{"compound": "amorphous InGaZnO4", "system": "O atom (bonded to 3 In and 1 Ga; 3.05 Å from the defect) at an O vacancy holding one H (charge +1; as H on metal; the missing O was bonded to 1 In, 1 Ga and 1 Zn; nearest metals Ga at 2.0 Å, In at 2.3 Å, Zn at 2.5 Å, Ga at 2.8 Å and Ga at 3.2 Å)", "method": "r²SCAN", "remark": "not checked against measurements; a learned potential made the glass; without the cell's charged background, about 0.2 eV higher per unit of positive charge; with the core hole its sign may differ", "initial-state ΔBE(O 1s) vs. the O mean in the defect-free film [eV]": 0.17, "initial-state O 1s core-level binding energy shift relative to the same atom in the defect-free structure [eV]": 0.18}
{"compound": "amorphous In-Zn-O with In:Zn = 2:1", "system": "O atom (bonded to 4 In; 3.91 Å from the defect) at an O vacancy (charge +2; the missing O was bonded to 3 In; nearest metals In at 2.2 Å, In at 2.2 Å, In at 2.8 Å, In at 3.3 Å and In at 3.6 Å)", "method": "r²SCAN", "remark": "not checked against measurements; a learned potential made the glass; includes a lasting rearrangement of the glass; without the cell's charged background, about 0.2 eV higher per unit of positive charge; with the core hole its sign may differ", "initial-state ΔBE(O 1s) vs. the O mean in the defect-free film [eV]": 0.30, "initial-state O 1s core-level binding energy shift relative to the same atom in the defect-free structure [eV]": -0.19}
{"compound": "a-InGaZnO (In:Ga:Zn = 1:3:2)", "system": "O atom (bonded to 1 In, 1 Ga and 2 Zn; 3.32 Å from the defect) at interstitial H (charge +1; as a hydroxyl; nearest metals Zn at 2.2 Å, Zn at 2.4 Å, Ga at 2.4 Å, Zn at 2.5 Å and Zn at 2.5 Å)", "method": "r²SCAN", "remark": "not checked against measurements; a learned potential made the glass; without the cell's charged background, about 0.2 eV higher per unit of positive charge; with the core hole its sign may differ", "initial-state ΔBE(O 1s) vs. the O mean in the defect-free film [eV]": 0.42, "initial-state O 1s core-level binding energy shift relative to the same atom in the defect-free structure [eV]": 0.17}
{"compound": "amorphous In-Ga-O with In:Ga = 3:1", "system": "O atom (bonded to 4 In; 3.80 Å from the defect) at interstitial H (charge +1; as a hydroxyl; nearest metals In at 2.7 Å, In at 2.8 Å, In at 2.8 Å, In at 3.0 Å and In at 3.0 Å)", "method": "r²SCAN", "remark": "not checked against measurements; a learned potential made the glass; includes a lasting rearrangement of the glass; without the cell's charged background, about 0.2 eV higher per unit of positive charge; with the core hole its sign may differ", "initial-state ΔBE(O 1s) vs. the O mean in the defect-free film [eV]": 0.05, "initial-state O 1s core-level binding energy shift relative to the same atom in the defect-free structure [eV]": 0.27}
{"compound": "a-InGaZnO (In:Ga:Zn = 10:1:1)", "system": "O atom (bonded to 3 In and 1 Zn; 2.90 Å from the defect) at interstitial H (charge +1; as a hydroxyl; nearest metals In at 2.5 Å, In at 2.6 Å, Zn at 2.8 Å, In at 3.1 Å and Ga at 3.3 Å)", "method": "r²SCAN", "remark": "not checked against measurements; a learned potential made the glass; without the cell's charged background, about 0.2 eV higher per unit of positive charge; with the core hole its sign may differ", "initial-state ΔBE(O 1s) vs. the O mean in the defect-free film [eV]": -0.19, "initial-state O 1s core-level binding energy shift relative to the same atom in the defect-free structure [eV]": 0.11}
{"compound": "a-InGaZnO (In:Ga:Zn = 4:1:1)", "system": "O atom (neighbours Ga at 1.86 Å (which has 4 O), Ga at 1.99 Å (4 O), In at 2.05 Å (4 O); 2.4 Å from the defect) at an O vacancy holding two H (charge 0; as two H on metals; the missing O was bonded to 3 In and 1 Ga; nearest metals In at 2.2 Å, In at 2.2 Å, In at 2.2 Å, Ga at 2.3 Å and In at 3.1 Å)", "method": "r²SCAN", "remark": "not checked against measurements; a learned potential made the glass; with the core hole its sign may differ", "initial-state ΔBE(O 1s) vs. the O mean in the defect-free film [eV]": 0.20, "initial-state O 1s core-level binding energy shift relative to the same atom in the defect-free structure [eV]": -0.54}
{"compound": "a-Ga2O3", "system": "O atom (bonded to 3 Ga; 3.69 Å from the defect) (the lower in shift of 2 such) at interstitial H (charge -1; as H on metal; nearest metals Ga at 1.5 Å, Ga at 2.9 Å, Ga at 2.9 Å, Ga at 3.0 Å and Ga at 3.3 Å)", "method": "r²SCAN", "remark": "not checked against measurements; a learned potential made the glass; usually not the lowest form at this charge; without the cell's charged background, about 0.2 eV higher per unit of positive charge; with the core hole its sign may differ", "initial-state ΔBE(O 1s) vs. the O mean in the defect-free film [eV]": -0.09, "initial-state O 1s core-level binding energy shift relative to the same atom in the defect-free structure [eV]": 0.07}
{"compound": "amorphous In-Zn-O with In:Zn = 1:3", "system": "O atom (bonded to 2 In and 2 Zn; 3.97 Å from the defect) at interstitial H (charge -1; as a hydroxyl; nearest metals Zn at 2.4 Å, In at 2.5 Å, Zn at 2.6 Å, In at 2.6 Å and Zn at 2.8 Å)", "method": "r²SCAN", "remark": "not checked against measurements; a learned potential made the glass; metals trap two of the electrons, and in HSE06 such forms are almost never as stable as charge +1; includes a lasting rearrangement of the glass; without the cell's charged background, about 0.2 eV higher per unit of positive charge; with the core hole its sign may differ", "initial-state ΔBE(O 1s) vs. the O mean in the defect-free film [eV]": 0.06, "initial-state O 1s core-level binding energy shift relative to the same atom in the defect-free structure [eV]": -0.16}
{"compound": "a-InGaZnO (In:Ga:Zn = 3:1:1)", "system": "O atom (bonded to 1 In and 3 Zn; to 2 In and 2 Zn without the defect; 3.89 Å from the defect) at interstitial H (charge +1; as a hydroxyl; nearest metals Zn at 2.4 Å, Zn at 2.4 Å, In at 2.6 Å, Zn at 2.8 Å and Zn at 2.9 Å)", "method": "r²SCAN", "remark": "not checked against measurements; a learned potential made the glass; without the cell's charged background, about 0.2 eV higher per unit of positive charge; with the core hole its sign may differ", "initial-state ΔBE(O 1s) vs. the O mean in the defect-free film [eV]": 0.27, "initial-state O 1s core-level binding energy shift relative to the same atom in the defect-free structure [eV]": 0.38}
{"compound": "amorphous Ga-Zn-O with Ga:Zn = 1:1", "system": "O atom (bonded to 2 Ga and 1 Zn; 2.73 Å from the defect) at interstitial H (charge -1; as H on metal; nearest metals Zn at 1.7 Å, Zn at 1.8 Å, Ga at 2.5 Å, Zn at 3.1 Å and Ga at 3.3 Å)", "method": "r²SCAN", "remark": "not checked against measurements; a learned potential made the glass; usually not the lowest form at this charge; without the cell's charged background, about 0.2 eV higher per unit of positive charge; with the core hole its sign may differ", "initial-state ΔBE(O 1s) vs. the O mean in the defect-free film [eV]": -0.02, "initial-state O 1s core-level binding energy shift relative to the same atom in the defect-free structure [eV]": -0.11}
{"compound": "a-InGaZnO (In:Ga:Zn = 5:1:3)", "system": "O atom (neighbours In at 2.06 Å (which has 6 O), In at 2.08 Å (5 O), In at 2.09 Å (5 O), In at 2.46 Å (6 O); 3.97 Å from the defect) at interstitial H (charge -1; as H on metal; nearest metals In at 1.8 Å, In at 2.1 Å, Zn at 2.3 Å, In at 3.2 Å and In at 3.3 Å)", "method": "r²SCAN", "remark": "not checked against measurements; a learned potential made the glass; usually not the lowest form at this charge; includes a lasting rearrangement of the glass; without the cell's charged background, about 0.2 eV higher per unit of positive charge; with the core hole its sign may differ", "initial-state ΔBE(O 1s) vs. the O mean in the defect-free film [eV]": -0.33, "initial-state O 1s core-level binding energy shift relative to the same atom in the defect-free structure [eV]": 0.57}
{"compound": "a-InGaZnO (In:Ga:Zn = 2:1:3)", "system": "O atom (bonded to 1 In and 3 Zn; 3.14 Å from the defect) at interstitial H (charge -1; as H on metal; nearest metals In at 1.8 Å, In at 2.5 Å, In at 2.9 Å, In at 3.2 Å and Zn at 3.3 Å)", "method": "r²SCAN", "remark": "not checked against measurements; a learned potential made the glass; usually not the lowest form at this charge; without the cell's charged background, about 0.2 eV higher per unit of positive charge; with the core hole its sign may differ", "initial-state ΔBE(O 1s) vs. the O mean in the defect-free film [eV]": -0.12, "initial-state O 1s core-level binding energy shift relative to the same atom in the defect-free structure [eV]": 0.04}